Computed values

r2SCAN predicts that BrLuMoO4 (space group P-1, #2) (ε_[001] = +1.6%, uniaxial) (remark: without LO-TO splitting) has a highest-frequency Γ mode without LO–TO splitting of 957 cm^-1. PET-OMat-S+D3(BJ) (machine-learned potential) predicts that Ge2N8PbSi3 (space group R-3m, #166) has an elastic modulus C44 of 149.4 GPa, a polycrystalline Poisson's ratio ν (Hill average) of 0.194, an aggregate compressional wave velocity V_P of 8.085 km s⁻¹, a polycrystalline transverse sound velocity of 4.983 km s⁻¹ and a Debye temperature from elastic constants of 760.0 K. BEEF-vdW gives As2Co2Sr (space group I4/mmm, #139) an E_form of -0.57 eV per atom. LDA predicts that ordered InP0.2As0.8 (space group I-4m2, #119) has a calculated VBM–CBM gap of 0.00 eV. HSEsol gives Au2Bi2CsK2Rb (space group Pm, #6) (remark: doubtful: it includes the strain energy of another functional's geometry) an E_mix (ref. CsK3Au2Bi2 and CsRb3Au2Bi2, both Pm) of 5.244 meV per atom. WC gives D022 Al3Nb (ε_[100] = -1.5%, uniaxial) a wavenumber of the lowest-lying optical phonon at the Brillouin zone centre (negative if imaginary) of 172.0 cm^-1. HSE06+D3 gives N2O (space group Pnma) (at 2 GPa) a volume of 13.5 A^3/atom. evGW0@r2SCAN predicts that BiInO3 (space group R-3, #148) has a calculated VBM–CBM gap of 2.71 eV. vdW-DF3-opt1 predicts that CdS (space group R3m, #160) (+1.5% equibiaxial strain in (0001)) has a calculated VBM–CBM gap of 0.87 eV. In experiments on unstrained CdS (wurtzite, P63mc), the band gap is 2.42 eV (at Γ). r2SCAN predicts that Ag2BaSi2 (space group I4/mmm, #139) (+1% equibiaxial strain in (110)) has a wavenumber of the lowest-lying optical phonon at the Brillouin zone centre (negative if imaginary) of 63.34 cm^-1. PBEsol gives C2CdGeTi4 (space group P-6m2, #187) a density of states N(E) averaged over approximately E_F ± 0.2 eV of 0.441 states/eV per atom, a Voigt–Reuss–Hill shear modulus of 91.84 GPa, an isotropic Young's modulus in the Voigt–Reuss–Hill (VRH) scheme of 227.5 GPa, an elastic modulus C11 of 294.7 GPa, an elastic modulus C12 of 84.85 GPa and an elastic modulus C13 of 70.85 GPa. PBEsol gives VMoIrAu (space group Pmmm) a wavenumber of the lowest-lying optical phonon at the Brillouin zone centre (negative if imaginary) of 63.41 cm^-1. mBJ predicts that Hg3MgSSe2Te (space group Cm, #8) (+2.4% biaxial (100) strain at constant perpendicular cell length) has a calculated VBM–CBM gap of 0.81 eV. SevenNet-l3i5 (machine-learned potential) predicts that Ga2GdIr6Y3 (space group R3m, #160) has a bulk modulus K of 169 GPa. PBEsol gives F6IRb (space group R-3m, #166) (remark: doubtful) a m_e* of 4.52 mₑ. PBEsol+D3(BJ) gives Cs2O2Zn (space group I4/mmm, #139) a calculated smallest direct gap of 2.092 eV.